Simulation summary

GeSi$_6$C (space group P3m1, no. 156) / DFT (LDA) / atomic volume: 17.3 Å³/atom
Zr$_2$N$_2$O (space group I4/mmm, no. 139) / WC / bulk modulus: 157 GPa
Sr$_2$As$_2$O$_2$Te$_3$ (space group C2/m, no. 12) / SevenNet-l3i5 (machine-learned potential) / isotropic shear modulus μ (Hill approximation): 15.75 GPa / Hill-averaged Young's modulus: 38.54 GPa / Poisson's ratio from the Hill-averaged bulk and shear moduli: 0.224 / longitudinal acoustic velocity (polycrystalline average): 2.941 km s⁻¹ / transverse acoustic velocity v$_T$ in polycrystalline form: 1.755 km s⁻¹ / Debye temperature (elastic): 193.5 K
Sc4SbTe4 (space group C2/m), -2% uniaxial strain along [001] / PET-MAD-S 1.6 (machine-learned potential) / lowest zone-center optical phonon frequency (negative if imaginary): 63.20 cm-1